Computed values

When the Pd_{Ba} defect in rhombohedral BTO is calculated with DD-RSH-CAM, the distance from the Pd atom to its nearest neighbour, O (charge -1) is 2.21 Å, the displacement of the Pd atom from the lattice site (charge -1) is 0.53 Å, the distance from the Pd atom to its nearest neighbour, O (charge -2) is 2.67 Å and the displacement of the Pd atom from the lattice site (charge -2) is 0.38 Å. When the etch step (*N)2(*NH)Si(OH) + H2O(g) + H2O(g) → (*N)(*NH)Si(OH)2 + *NH + H2O(g) (H2O breaking the Si-N back bond (to *N), with a second H2O as the proton's relay) on amorphous Si3N4 with 4.3 NH2 and 4.3 NH per nm² (at the Si that starts bonded to O at 1.64, N at 1.71, N at 1.79 and N at 1.86 Å, whose 1.86 Å bond breaks, 1.16 nm² cell) is calculated with r2SCAN+rVV10 (remark: its edge-sharing tetrahedra may be unusually reactive; one patch of a glass that a learned potential made; one site of one small amorphous model; the surface is metastable, as it has a lower form), the zero-point correction to the reaction energy (from the separated reactants to the separated products) is 0.13 eV. We ran RPBE ΔSCF on r2SCAN+rVV10 geometries on a Co atom (in C12H9Co2O6; bonded to 4 C; one of 2 alike) of reacted dicobalt hexacarbonyl tert-butylacetylene (split into C12H9Co2O6 (on Pt) and H (on Pt)) on adsorbate-free Pt (111) facet (coverage 0.94 per nm²) (remark: its lab check passed, but had no case like this; its calibration, in a metal, may not carry over; other products may be lower; less sure for a transition metal in a compound) and found that its core-level Co 2p3/2 binding energy (from the Fermi level, calibrated to one measured line) is 779.14 eV. We ran PBEsol on the band of the Si-O stretch of OH bonded to Si (mixed with the bend of OH bonded to Si; motion of the slab's own bonds; the lower in wavenumber of 2 such; one mode per cell) at the reacting site before the step O-MoOCl3* + H2S → O-MoOCl2(SH)* + HCl (earlier: MoOCl4 binds at O-H and loses Cl as HCl) on α-cristobalite SiO2(101) surface with 4.9 single silanol groups per nm² (1.6 nm² cell) and found that its mean length of the stretching bonds is 1.643 Å. We ran B3LYP-D4/C-PCM on the first saddle point for oxidation of the Si-Si bond of SiH2(SiH3)-SiH3, a cluster model of silicon, by H2O2 in water (6 further explicit waters, etchant at 1 mol/L, multistep oxidation; at this point: Si-O forms) and found that its Si-Si distance (bond to the leaving group) is 2.352 Å and its magnitude of the imaginary frequency is 53 cm-1. We ran ωB97M-V/C-PCM//B3LYP-D4 on the aqueous cleavage of the Si-C bond of Si(OH)3-CH3 (a cluster model of a low-k organosilicate) by F⁻ (1 further explicit water, etchant at 1 mol/L, associative path) (remark: this method missed its lab check; the change with temperature is unreliable; B3LYP-D4 and ωB97M-V disagree, so the saddle may be misplaced; with so few waters the barrier may be far off) and found that its log10 of the Eyring rate per bond in s⁻¹ (80 °C, 1 mol/L of etchant) is -7.2. When Al(acac)Cl2* → AlCl2* + acac* on the Al-terminated Ni2Al3(10-11) surface (acac: acetylacetonate) is calculated with RPBE//rev-vdW-DF2 (remark: this method puts whole depositions too far uphill), the reaction energy (each species adsorbed separately) is 0.22 eV. We ran HSE06 on the Ti_{Mg}-Li_{Mg} complex in rock-salt magnesia (in its lowest form at each charge) (remark: not checked against measurements) and found that its relaxation volume (charge -1, Fermi level at the valence band top) is 3.9 Å³ and its relaxation volume (charge -1, Fermi level at the conduction band bottom) is -6.5 Å³. We ran one-shot HSE06 on r2SCAN+rVV10 orbitals and geometries on an unsupported (101) nanosheet comprising 6 cationic layers of t-ZrO2 (P42/nmc) (indexed on a 3.6 × 3.6 × 5.2 Å cell, bare, doped with 2 Ga for Zr and 1 O vacancy per 45 Å² cell, dopants in the outermost cation layer) (remark: the same calculation in r2SCAN+rVV10 missed its lab check; the doped film is only metastable with the dopants in the middle) and found that its segregation energy from the film's middle (negative if favorable) is -0.667 eV per Ga. We ran r2SCAN on the N_{O}-Mg_{In} complex in cubic indium(III) oxide (in its lowest form at each charge) (remark: the supercell may bias an open shell's anisotropy; not checked against measurements) and found that its lowest principal value of the elastic dipole (positive if it expands the crystal) (charge +1, Fermi level at the valence band top) is -4.6 eV, its middle principal value of the elastic dipole (positive if it expands the crystal) (charge +1, Fermi level at the valence band top) is 1.0 eV and its highest principal value of the elastic dipole (positive if it expands the crystal) (charge +1, Fermi level at the valence band top) is 2.5 eV. We ran TASK on an O vacancy near the interface of ZrO2/SiO2 on Si(001) (1.7 Å into the amorphous SiO2 from interface 3, the second interface of SiO2 with ZrO2, at a site bonded to 2 Si) (remark: one site in one model; one charge is only metastable; includes a wider rearrangement of the stack; not converged with the cell's size; the same calculation in HSE06 missed its lab check) and found that its transition level above valence band of Si (+2/+1) is 1.47 eV. We ran LDA + Kubo-Greenwood on PBEsol geometries on a-Ti60C15N25 (melt-quenched, atoms at rest) (remark: the same calculation in r2SCAN missed its lab check on glasses; some light atoms bonded to each other; not fully relaxed; a learned potential made the glass) and found that its residual resistivity is 216 μΩ cm. When Sc on Hf's site near the interface of monoclinic HfO2(001) on amorphous SiO2 (1.1 Å into the monoclinic HfO2 from interface 2, at a site bonded to 7 O) is calculated with TASK (remark: one site in one model; a metastable level in HSE06; the same calculation in HSE06 missed its lab check), the transition level above valence band of monoclinic HfO2 (0/-1) is 0.50 eV. When an O atom (bonded to 3 Al at 1.72 to 1.88 Å and 1 Zn at 2.08 Å; 2.4 Å from the defect's centre; 2.0 Å into the amorphous Al2O3 from the interface) at an O vacancy (charge +2; 0.1 Å into the amorphous Al2O3 from the interface) in a stack of amorphous Al2O3 on amorphous InGaZn4O7 is calculated with r2SCAN ΔSCF on HSE06 geometries (remark: atoms' shifts narrowly missed their lab check; one small model of the interface; includes a wider rearrangement of the stack), the core-level O 1s binding-energy shift (relative to the same atom without the defect) is 0.35 eV. We ran PBEsol ΔSCF on r2SCAN geometries on the Y_{Hf}-F_{O} complex in m-hafnia (charge 0, on the O site with 3 Hf at 2.04 to 2.14 Å, atom: F with 2 Hf at 2.11 to 2.24 Å, 1 Y at 2.24 Å and 3 O at 2.48 to 2.72 Å, part of the defect) (remark: such values missed their lab check, which had only other elements) and found that its core-level F 1s binding-energy shift (relative to F on O's site at charge +1) is -0.28 eV. We ran r2SCAN+rVV10 on MgCp2 adsorbed on bare hexagonal La2O3(0001) (coverage 0.83 per nm², intact) (remark: not checked against measurements; partly dissociated, with a bond stretched by over 18%) and found that its adsorption energy (negative if bound) is -1.31 eV. When the Bi_{C} defect in tungsten carbide (space group P-6m2) is calculated with r2SCAN (remark: not checked against measurements), the solution energy (against bulk Bi and diamond) is 11.84 eV. When the added Ga atom (originally bonded to 6 F) carrying 1 HCOO (the surface has 1 F fewer) on GaF3 (01-12) with one GaF3 unit added (2.01 nm² cell) is calculated with r2SCAN+rVV10 (remark: a state may be metastable), the Bader charge of the Ga atom is 2.17 e, the total Bader charge of the ligands is -0.61 e, the outward displacement of the Ga atom is 0.37 Å, the length of the Ga atom's shortest bond to the surface is 1.87 Å and the number of the Ga atom's remaining bonds to the surface is 3. When the Ag_{Sn} defect in rutile stannic oxide (charge 0, spin 1/2, about C2h symmetry, nucleus: O with 1 Ag at 2.03 Å and 2 Sn at 2.07 to 2.09 Å, 2.03 Å from the atom with the most spin, mean of 2 alike) is calculated with HSE06, the isotropic ¹⁷O hyperfine coupling a is -14.8 MHz, the axial ¹⁷O hyperfine coupling b (A∥ = a + 2b) is -6.66 MHz, the quadrupole coupling eQVzz/h of ¹⁷O is 9.42 MHz, the field-gradient asymmetry η is 0.74, the net spin on the atom (in its Voronoi cell) is 0.036 electrons and the net s spin on the atom (in its PAW sphere) is 0.002 electrons. We ran RPBE//r2SCAN+rVV10 on the reaction Bi (second layer) + Si (top layer) → Bi (top layer) + Si (second layer) (direct exchange between the top two layers; the two bonded atoms swap places directly, with no adatom or vacancy to help) on clean Si(001)-(2×1) under +1.5% biaxial strain (2.44 nm² cell) (remark: not checked against measurements; a bare dimer is flat rather than buckled in some state; on this stretched face a flat dimer may be lower) and found that its activation barrier (from an intermediate) is 0.74 eV and its reverse barrier is 1.79 eV. When an O vacancy with added H near the interface of amorphous Hf0.5Zr0.5O2 on amorphous SiO2 (1.2 Å into the amorphous Hf0.5Zr0.5O2 from interface 1) is calculated with HISS (remark: one site in one model; a metastable level in HSE06; the passivant doesn't stay bonded at the defect; the same calculation in HSE06 missed its lab check), the transition level above valence band of amorphous Hf0.5Zr0.5O2 (+2/+1) is 2.14 eV. When an O atom (bonded to 4 Zn; 3.22 Å from the defect) at an O vacancy (charge +2; the missing O was bonded to 5 Zn; nearest metals Zn at 2.3 Å, Zn at 2.3 Å, Zn at 2.4 Å, Zn at 2.6 Å and Zn at 2.7 Å) in amorphous gallium zinc oxide with an atomic Ga:Zn ratio of 1:5 is calculated with r2SCAN (remark: not checked against measurements; a learned potential made the glass; includes a lasting rearrangement of the glass; without the cell's charged background, about 0.2 eV higher per unit of positive charge; with the core hole its sign may differ), the initial-state O 1s binding-energy shift (relative to its element's mean in the defect-free film) is 0.24 eV and the initial-state O 1s binding-energy shift (relative to the same atom without the defect) is 0.07 eV. When Sb-doped InGaZnO4 (R3m, 4% of Zn sites, 4.9×10²⁰ cm⁻³) (crystal with Ga and Zn in separate layers, periodic array of neutral dopants, at the undoped r2SCAN lattice, site symmetry m, no spin-orbit coupling) is calculated with LAK on r2SCAN geometries (remark: not checked against measurements), the dopant scattering potential for electrons (rms matrix element times cell volume, between states 0.50 Å⁻¹ apart and 0.80 eV from the band edge) is 170 eV Å³. We ran rev-vdW-DF2 on the reaction Mo(acac)2* → Mo(CH3C(O)CHC(CH2)O)(acac)* + H* on Mo(111) (acac: acetylacetonate) (remark: this method puts whole depositions too far uphill) and found that its reaction energy (each species adsorbed separately) is -0.32 eV.